Q: What does HSE give for Y<sub>3</sub>Ni<sub>4</sub>Ge<sub>4</sub> (Immm)?
A: The E<sub>form</sub> is -0.79 eV atom⁻¹.

Q: What does PET-OMat-S (machine-learned potential) give for HfTiSe4 (C2/c) (remark: doubtful: it includes the strain energy of another functional's geometry)?
A: The E<sub>form</sub> is -1.20 eV atom⁻¹.

Q: What does r²SCAN give for LaFe<sub>3</sub>Ge<sub>2</sub> (P6<sub>3</sub>/mmc) (ferromagnetically ordered)?
A: The E<sub>form</sub> is -0.39 eV atom⁻¹.

Q: What does DFT-LDA give for SnSSe (Pm) (remark: doubtful: it includes the strain energy of another functional's geometry)?
A: The E<sub>form</sub> is -0.42 eV atom⁻¹.